Computed values

additional Li atom in porous low-k organosilicate (SiCOH) containing two CH3 groups for every three Si, charge +1, mean over cells / r2SCAN+rVV10 on r2SCAN geometries (remark: not checked against measurements; the glass is a bond-switching model) / activation barrier for moving 10 Å from the ground-state site 0.71 eV
interstitially incorporated Mo in amorphous InGaZnO4, charge +5, mean over cells / r2SCAN meta-GGA (remark: not checked against measurements; a learned potential made the glass; charge or spin leaves the guest in some cells; a saddle is unconfirmed; a lower path may be missing) / activation barrier for moving 10 Å from the ground-state site 6.92 eV
interstitial Cu solute atom in amorphous Si:H with c_H = 10 at.%, charge 0, mean over cells / r2SCAN meta-GGA (remark: not checked against measurements; a learned potential made the glass; charge or spin leaves the guest in some cells; a saddle is unconfirmed) / activation barrier for moving 10 Å from the ground-state site 1.28 eV
interstitially incorporated Ag in amorphous Na2Si2O5, charge +1, mean over cells / DD-PBE0 on r2SCAN geometries (remark: not checked against measurements; a learned potential made the glass) / activation barrier for moving 10 Å from the ground-state site 1.10 eV
interstitially incorporated Mo in amorphous GeSe2, charge 0, mean over cells / PBEsol on r2SCAN geometries (remark: not checked against measurements; a learned potential made the glass; the guest binds to a flaw of the glass in some cells; a lower path may be missing; a saddle is unconfirmed) / activation barrier for moving 10 Å from the ground-state site 2.79 eV
an extra Ca atom in amorphous Si3N4, charge 0, mean over cells / HSE06 on r2SCAN geometries (remark: not checked against measurements; a learned potential made the glass; the guest binds to a flaw of the glass in some cells; an electronic state is unsure; a lower path may be missing) / activation barrier for moving 10 Å from the ground-state site 5.11 eV
an extra Al atom in amorphous SnO2, charge +3, mean over cells / r2SCAN+rVV10 on r2SCAN geometries (remark: not checked against measurements; a learned potential made the glass; a lower path may be missing) / activation barrier for moving 10 Å from the ground-state site 3.04 eV
interstitially incorporated Na in amorphous Na2Si2O5, charge +1, mean over cells / DD-PBE0 on r2SCAN geometries (remark: not checked against measurements; a learned potential made the glass) / activation barrier for moving 10 Å from the ground-state site 0.90 eV
extra Cu atom in borosilicate glass with four B to 15 Si, charge 0, mean over cells / PBEsol on r2SCAN geometries (remark: not checked against measurements; the glass is a bond-switching model) / activation barrier for moving 10 Å from the ground-state site 0.38 eV
interstitially incorporated Ba in amorphous Al2O3, charge +2, mean over cells / r2SCAN meta-GGA (remark: not checked against measurements; a learned potential made the glass; a lower path may be missing) / activation barrier for moving 10 Å from the ground-state site 5.58 eV
interstitially incorporated Li in amorphous Ta3N5, charge +1, mean over cells / PBEsol on r2SCAN geometries (remark: not checked against measurements; a learned potential made the glass; a lower path may be missing) / activation barrier for moving 10 Å from the ground-state site 1.92 eV
interstitial Al in amorphous SiOCN containing 11% H, charge 0, mean over cells / PBEsol on r2SCAN geometries (remark: not checked against measurements; the glass is a bond-switching model; a lower path may be missing) / activation barrier for moving 10 Å from the ground-state site 2.76 eV